{"formula": "Fe2Ga2Ge", "sg": "No. 12", "xc": "DFT-r2SCAN", "remark": "not the ground state", "calculated bandgap energy [eV]": 0.00}
{"formula": "WGe2", "sg": "No. 139", "case": "uniaxially strained by +0.75% along [100]", "xc": "PET-OMAD-S (machine-learned potential)", "V/N [Å^3/atom]": 15.0}